Calculated properties

## amorphous In-Zn oxide (In:Zn = 1:3), O atom (bonded to 1 In and 3 Zn; 3.09 Å from the defect) at interstitial H (charge +1; as a hydroxyl; nearest metals Zn at 2.4 Å, Zn at 2.4 Å, Zn at 2.6 Å, In at 2.6 Å and In at 2.9 Å)
DFT-r2SCAN results
remark: not checked against measurements; a learned potential made the glass; without the cell's charged background, about 0.2 eV higher per unit of positive charge; with the core hole its sign may differ
initial-state O 1s binding-energy shift (relative to its element's mean in the defect-free film): 0.04 eV
initial-state O 1s binding-energy shift (relative to the same atom without the defect): 0.31 eV

## amorphous ternary oxide containing indium and zinc in a mole ratio of 1 to 1, O atom (bonded to 3 In; to 3 In and 1 Zn without the defect; 2.98 Å from the defect) at an O vacancy with one H 2.2 Å away (charge -1; as H on metal; the missing O was bonded to 2 In and 1 Zn; the metals nearest to the vacant site are In at 1.6 Å, In at 1.8 Å, Zn at 2.3 Å, In at 3.2 Å and In at 3.3 Å)
DFT-r2SCAN results
remark: not checked against measurements; a learned potential made the glass; the structure isn't a minimum in HSE06; it may ionize in a larger cell; metals trap two of the electrons, and in HSE06 such forms are almost never as stable as charge +1; without the cell's charged background, about 0.2 eV higher per unit of positive charge; with the core hole its sign may differ
initial-state O 1s binding-energy shift (relative to its element's mean in the defect-free film): -0.15 eV
initial-state O 1s binding-energy shift (relative to the same atom without the defect): -0.27 eV

## a-InGaZnO (In:Ga:Zn = 2:1:2), O atom (bonded to 1 In, 1 Ga and 1 Zn; to 1 In, 1 Ga and 2 Zn without the defect; 2.48 Å from the defect) at an O vacancy holding one H (charge -1; as H on metal; the missing O was bonded to 1 In, 1 Ga and 1 Zn; nearest metals Ga at 1.5 Å, Zn at 1.9 Å, In at 2.0 Å, Zn at 3.4 Å and Zn at 3.7 Å)
DFT-r2SCAN results
remark: not checked against measurements; a learned potential made the glass; it may ionize in a larger cell; metals trap two of the electrons, and in HSE06 such forms are almost never as stable as charge +1; without the cell's charged background, about 0.2 eV higher per unit of positive charge; with the core hole its sign may differ
initial-state O 1s binding-energy shift (relative to its element's mean in the defect-free film): -0.15 eV
initial-state O 1s binding-energy shift (relative to the same atom without the defect): -0.29 eV

## amorphous ternary oxide containing gallium and zinc in a mole ratio of 1 to 2, O atom (neighbours Zn at 1.89 Å (which has 3 O), Zn at 1.95 Å (5 O), Zn at 1.98 Å (5 O); 3.06 Å from the defect) at interstitial H (charge -1; as H on metal; nearest metals Zn at 1.6 Å, Zn at 1.6 Å, Ga at 3.0 Å, Zn at 3.5 Å and Zn at 3.6 Å)
DFT-r2SCAN results
remark: not checked against measurements; a learned potential made the glass; usually not the lowest form at this charge; includes a lasting rearrangement of the glass; without the cell's charged background, about 0.2 eV higher per unit of positive charge; with the core hole its sign may differ
initial-state O 1s binding-energy shift (relative to its element's mean in the defect-free film): -0.73 eV
initial-state O 1s binding-energy shift (relative to the same atom without the defect): -0.64 eV

## amorphous ternary oxide containing indium and gallium in a mole ratio of 3 to 1, O atom (bonded to 2 In and 1 Ga; 3.69 Å from the defect) at an O vacancy holding one H (charge -1; as H on metal; the missing O was bonded to 2 In and 2 Ga; nearest metals Ga at 1.8 Å, In at 2.3 Å, In at 2.6 Å, Ga at 3.4 Å and Ga at 3.5 Å)
DFT-r2SCAN results
remark: not checked against measurements; a learned potential made the glass; the structure isn't a minimum in HSE06; it may ionize in a larger cell; metals trap two of the electrons, and in HSE06 such forms are almost never as stable as charge +1; includes a lasting rearrangement of the glass; without the cell's charged background, about 0.2 eV higher per unit of positive charge; with the core hole its sign may differ
initial-state O 1s binding-energy shift (relative to its element's mean in the defect-free film): 0.20 eV
initial-state O 1s binding-energy shift (relative to the same atom without the defect): 0.27 eV

## a-InGaZnO (In:Ga:Zn = 10:1:1), O atom (bonded to 4 In; 3.37 Å from the defect) (the higher in shift of 2 such) at an O vacancy (charge +2; the missing O was bonded to 2 In and 1 Zn; nearest metals In at 2.4 Å, Zn at 2.5 Å, In at 2.6 Å, In at 3.3 Å and In at 3.6 Å)
DFT-r2SCAN results
remark: not checked against measurements; a learned potential made the glass; the structure isn't a minimum in HSE06; includes a lasting rearrangement of the glass; without the cell's charged background, about 0.2 eV higher per unit of positive charge; with the core hole its sign may differ
initial-state O 1s binding-energy shift (relative to its element's mean in the defect-free film): 0.49 eV
initial-state O 1s binding-energy shift (relative to the same atom without the defect): 0.05 eV

## a-InGaZnO (In:Ga:Zn = 1:3:2), O atom (bonded to 1 In, 1 Ga and 1 Zn; 2.84 Å from the defect) at an O vacancy holding one H (charge -1; as H on metal; the missing O was bonded to 2 In, 1 Ga and 1 Zn; nearest metals Ga at 2.1 Å, In at 2.2 Å, Zn at 2.2 Å, In at 2.4 Å and Zn at 3.2 Å)
DFT-r2SCAN results
remark: not checked against measurements; a learned potential made the glass; it may ionize in a larger cell; metals trap two of the electrons, and in HSE06 such forms are almost never as stable as charge +1; without the cell's charged background, about 0.2 eV higher per unit of positive charge; with the core hole its sign may differ
initial-state O 1s binding-energy shift (relative to its element's mean in the defect-free film): -0.38 eV
initial-state O 1s binding-energy shift (relative to the same atom without the defect): -0.04 eV

## a-InGaZnO (In:Ga:Zn = 1:3:6), O atom (bonded to 3 Zn; 3.90 Å from the defect) at interstitial H (charge +1; as a hydroxyl; nearest metals Zn at 2.4 Å, Zn at 2.4 Å, Zn at 2.6 Å, Ga at 2.8 Å and Zn at 2.8 Å)
DFT-r2SCAN results
remark: not checked against measurements; a learned potential made the glass; includes a lasting rearrangement of the glass; without the cell's charged background, about 0.2 eV higher per unit of positive charge; with the core hole its sign may differ
initial-state O 1s binding-energy shift (relative to its element's mean in the defect-free film): -0.79 eV
initial-state O 1s binding-energy shift (relative to the same atom without the defect): 0.04 eV

## amorphous ternary oxide containing indium and zinc in a mole ratio of 1 to 5, O atom (bonded to 4 Zn; 3.04 Å from the defect) at an O vacancy holding one H (charge +1; as H on metal; the missing O was bonded to 4 Zn; nearest metals Zn at 1.9 Å, Zn at 2.0 Å, Zn at 2.2 Å, Zn at 2.3 Å and Zn at 2.7 Å)
DFT-r2SCAN results
remark: not checked against measurements; a learned potential made the glass; without the cell's charged background, about 0.2 eV higher per unit of positive charge; with the core hole its sign may differ
initial-state O 1s binding-energy shift (relative to its element's mean in the defect-free film): 0.16 eV
initial-state O 1s binding-energy shift (relative to the same atom without the defect): 0.16 eV

## amorphous ternary oxide containing gallium and zinc in a mole ratio of 5 to 1, O atom (bonded to 2 Ga and 1 Zn; 3.90 Å from the defect) at an O vacancy holding two H (charge +2; as one H on metal and a hydroxyl; the missing O was bonded to 2 Ga and 1 Zn; nearest metals Ga at 1.8 Å, Ga at 2.1 Å, Zn at 2.5 Å, Ga at 2.9 Å and Ga at 3.1 Å)
DFT-r2SCAN results
remark: not checked against measurements; a learned potential made the glass; without the cell's charged background, about 0.2 eV higher per unit of positive charge; with the core hole its sign may differ
initial-state O 1s binding-energy shift (relative to its element's mean in the defect-free film): 0.40 eV
initial-state O 1s binding-energy shift (relative to the same atom without the defect): 0.50 eV

## amorphous ternary oxide containing indium and gallium in a mole ratio of 1 to 5, O atom (bonded to 1 In and 2 Ga; 3.85 Å from the defect) at interstitial H (charge +1; as a hydroxyl; nearest metals Ga at 2.3 Å, Ga at 2.5 Å, In at 2.5 Å, Ga at 2.6 Å and Ga at 3.0 Å)
DFT-r2SCAN results
remark: not checked against measurements; a learned potential made the glass; without the cell's charged background, about 0.2 eV higher per unit of positive charge; with the core hole its sign may differ
initial-state O 1s binding-energy shift (relative to its element's mean in the defect-free film): -0.45 eV
initial-state O 1s binding-energy shift (relative to the same atom without the defect): 0.01 eV

## a-InGaZnO (In:Ga:Zn = 3:2:1), O atom (neighbours In at 2.08 Å (which has 5 O), In at 2.16 Å (5 O), In at 2.34 Å (6 O); 2.19 Å from the defect) at an O vacancy holding two H (charge 0; as two H on metals; the missing O was bonded to 2 In, 1 Ga and 1 Zn; nearest metals Zn at 1.7 Å, Ga at 2.0 Å, In at 2.8 Å, In at 2.8 Å and In at 3.2 Å)
DFT-r2SCAN results
remark: not checked against measurements; a learned potential made the glass; includes a lasting rearrangement of the glass; with the core hole its sign may differ
initial-state O 1s binding-energy shift (relative to its element's mean in the defect-free film): 0.52 eV
initial-state O 1s binding-energy shift (relative to the same atom without the defect): 0.76 eV

## a-InGaZnO (In:Ga:Zn = 1:4:1), O atom (bonded to 3 Ga; 3.12 Å from the defect) at an O vacancy (charge 0; the missing O was bonded to 1 In and 3 Ga; nearest metals Ga at 1.5 Å, Ga at 2.0 Å, Ga at 2.4 Å, In at 2.5 Å and Ga at 3.2 Å)
DFT-r2SCAN results
remark: not checked against measurements; a learned potential made the glass; with the core hole its sign may differ
initial-state O 1s binding-energy shift (relative to its element's mean in the defect-free film): -0.02 eV
initial-state O 1s binding-energy shift (relative to the same atom without the defect): 0.07 eV

## amorphous ternary oxide containing indium and zinc in a mole ratio of 5 to 1, O atom (bonded to 3 In; 3.89 Å from the defect) at interstitial H (charge -1; as a hydroxyl; nearest metals Zn at 2.4 Å, In at 2.6 Å, In at 2.9 Å, In at 3.0 Å and In at 3.0 Å)
DFT-r2SCAN results
remark: not checked against measurements; a learned potential made the glass; the structure isn't a minimum in HSE06; it may ionize in a larger cell; metals trap two of the electrons, and in HSE06 such forms are almost never as stable as charge +1; includes a lasting rearrangement of the glass; without the cell's charged background, about 0.2 eV higher per unit of positive charge; with the core hole its sign may differ
initial-state O 1s binding-energy shift (relative to its element's mean in the defect-free film): -0.43 eV
initial-state O 1s binding-energy shift (relative to the same atom without the defect): 0.10 eV

## amorphous ternary oxide containing gallium and zinc in a mole ratio of 2 to 1, O atom (bonded to 2 Ga and 1 Zn; 3.46 Å from the defect) at interstitial H (charge -1; as a hydroxyl; nearest metals Ga at 2.2 Å, Ga at 2.2 Å, Zn at 2.4 Å, Ga at 2.9 Å and Ga at 3.1 Å)
DFT-r2SCAN results
remark: not checked against measurements; a learned potential made the glass; metals trap two of the electrons; without the cell's charged background, about 0.2 eV higher per unit of positive charge; with the core hole its sign may differ
initial-state O 1s binding-energy shift (relative to its element's mean in the defect-free film): -0.09 eV
initial-state O 1s binding-energy shift (relative to the same atom without the defect): -0.06 eV

## amorphous ternary oxide containing gallium and zinc in a mole ratio of 1 to 1, O atom (neighbours Ga at 1.85 Å (which has 4 O), Ga at 1.86 Å (4 O), Zn at 2.10 Å (3 O); 3.36 Å from the defect) at an O vacancy (charge 0; the missing O was bonded to 2 Ga and 1 Zn; nearest metals Ga at 1.6 Å, Zn at 1.7 Å, Ga at 2.8 Å, Zn at 3.0 Å and Ga at 3.2 Å)
DFT-r2SCAN results
remark: not checked against measurements; a learned potential made the glass; with the core hole its sign may differ
initial-state O 1s binding-energy shift (relative to its element's mean in the defect-free film): -0.34 eV
initial-state O 1s binding-energy shift (relative to the same atom without the defect): -0.35 eV

## a-InGaZnO (In:Ga:Zn = 2:1:3), O atom (bonded to 1 Ga and 2 Zn; 2.83 Å from the defect) at an O vacancy holding one H (charge -1; as H on metal; the missing O was bonded to 1 Ga and 3 Zn; nearest metals Ga at 1.8 Å, Zn at 1.9 Å, Zn at 2.5 Å, Zn at 2.9 Å and Zn at 3.3 Å)
DFT-r2SCAN results
remark: not checked against measurements; a learned potential made the glass; it may ionize in a larger cell; metals trap two of the electrons, and in HSE06 such forms are almost never as stable as charge +1; without the cell's charged background, about 0.2 eV higher per unit of positive charge; with the core hole its sign may differ
initial-state O 1s binding-energy shift (relative to its element's mean in the defect-free film): 0.11 eV
initial-state O 1s binding-energy shift (relative to the same atom without the defect): 0.27 eV

## amorphous InGaZnO4 of low density (5.24 g/cm³), O atom (bonded to 2 In, 1 Ga and 1 Zn; 3.09 Å from the defect) at an O vacancy with one H 3.9 Å away (charge -1; as H on metal; the missing O was bonded to 2 In and 1 Ga; the metals nearest to the vacant site are In at 1.6 Å, In at 2.0 Å, In at 2.9 Å, In at 3.5 Å and Ga at 3.5 Å)
DFT-r2SCAN results
remark: not checked against measurements; a learned potential made the glass; metals trap two of the electrons, and in HSE06 such forms are almost never as stable as charge +1; without the cell's charged background, about 0.2 eV higher per unit of positive charge; with the core hole its sign may differ
initial-state O 1s binding-energy shift (relative to its element's mean in the defect-free film): 0.31 eV
initial-state O 1s binding-energy shift (relative to the same atom without the defect): -0.17 eV

## a-InGaZnO (In:Ga:Zn = 4:1:1), O atom (bonded to 3 In and 1 Ga; 3.08 Å from the defect) at an O vacancy (charge 0; the missing O was bonded to 3 In; nearest metals In at 1.7 Å, In at 2.1 Å, In at 2.5 Å, In at 3.1 Å and In at 3.1 Å)
DFT-r2SCAN results
remark: not checked against measurements; a learned potential made the glass; it may ionize in a larger cell; with the core hole its sign may differ
initial-state O 1s binding-energy shift (relative to its element's mean in the defect-free film): -0.12 eV
initial-state O 1s binding-energy shift (relative to the same atom without the defect): 0.22 eV

## amorphous ternary oxide containing indium and zinc in a mole ratio of 2 to 1, O atom (neighbours In at 2.02 Å (which has 4 O), In at 2.08 Å (5 O), In at 2.32 Å (6 O), In at 2.44 Å (6 O); 2.48 Å from the defect) at an O vacancy (charge +2; the missing O was bonded to 3 In; nearest metals In at 2.3 Å, In at 2.3 Å, In at 2.4 Å, Zn at 3.1 Å and In at 3.6 Å)
DFT-r2SCAN results
remark: not checked against measurements; a learned potential made the glass; without the cell's charged background, about 0.2 eV higher per unit of positive charge; with the core hole its sign may differ
initial-state O 1s binding-energy shift (relative to its element's mean in the defect-free film): 0.75 eV
initial-state O 1s binding-energy shift (relative to the same atom without the defect): 0.79 eV

## amorphous ternary oxide containing gallium and zinc in a mole ratio of 1 to 5, O atom (bonded to 1 Ga and 3 Zn; 3.18 Å from the defect) at interstitial H (charge -1; as H on metal; nearest metals Zn at 1.6 Å, Zn at 1.7 Å, Ga at 3.3 Å, Zn at 3.4 Å and Zn at 3.5 Å)
DFT-r2SCAN results
remark: not checked against measurements; a learned potential made the glass; usually not the lowest form at this charge; includes a lasting rearrangement of the glass; without the cell's charged background, about 0.2 eV higher per unit of positive charge; with the core hole its sign may differ
initial-state O 1s binding-energy shift (relative to its element's mean in the defect-free film): 0.40 eV
initial-state O 1s binding-energy shift (relative to the same atom without the defect): -0.39 eV

## amorphous Ga2O3, O atom (bonded to 3 Ga; 2.99 Å from the defect) at an O vacancy holding one H (charge -1; as H on metal; the missing O was bonded to 3 Ga; nearest metals Ga at 1.5 Å, Ga at 1.7 Å, Ga at 2.0 Å, Ga at 3.1 Å and Ga at 3.3 Å)
DFT-r2SCAN results
remark: not checked against measurements; a learned potential made the glass; metals trap two of the electrons; without the cell's charged background, about 0.2 eV higher per unit of positive charge; with the core hole its sign may differ
initial-state O 1s binding-energy shift (relative to its element's mean in the defect-free film): 0.39 eV
initial-state O 1s binding-energy shift (relative to the same atom without the defect): 0.03 eV

## a-InGaZnO (In:Ga:Zn = 1:2:1), O atom (bonded to 1 In, 2 Ga and 1 Zn; to 2 Ga and 1 Zn without the defect; 3.82 Å from the defect) at interstitial H (charge -1; as a hydroxyl; nearest metals In at 2.6 Å, In at 2.6 Å, Ga at 2.7 Å, Ga at 2.8 Å and Ga at 3.0 Å)
DFT-r2SCAN results
remark: not checked against measurements; a learned potential made the glass; metals trap two of the electrons, and in HSE06 such forms are almost never as stable as charge +1; includes a lasting rearrangement of the glass; without the cell's charged background, about 0.2 eV higher per unit of positive charge; with the core hole its sign may differ
initial-state O 1s binding-energy shift (relative to its element's mean in the defect-free film): 0.03 eV
initial-state O 1s binding-energy shift (relative to the same atom without the defect): 0.16 eV

## amorphous In-Ga oxide (In:Ga = 1:2), O atom (bonded to 2 In and 2 Ga; to 2 In and 1 Ga without the defect; 2.48 Å from the defect) at an O vacancy holding one H (charge -1; as H on metal; the missing O was bonded to 1 In and 3 Ga; nearest metals Ga at 1.7 Å, Ga at 1.9 Å, Ga at 2.2 Å, In at 2.5 Å and Ga at 3.4 Å)
DFT-r2SCAN results
remark: not checked against measurements; a learned potential made the glass; it may ionize in a larger cell; metals trap two of the electrons, and in HSE06 such forms are almost never as stable as charge +1; without the cell's charged background, about 0.2 eV higher per unit of positive charge; with the core hole its sign may differ
initial-state O 1s binding-energy shift (relative to its element's mean in the defect-free film): -0.06 eV
initial-state O 1s binding-energy shift (relative to the same atom without the defect): 0.35 eV